Simulation summary

HSE06 run on KAlOS (Cmce) finished: calculated band gap = 4.46 eV
r2SCAN+rVV10 run on tetragonal Sn₂CdMgP₄ (#82) finished: E_form = -0.28 eV/atom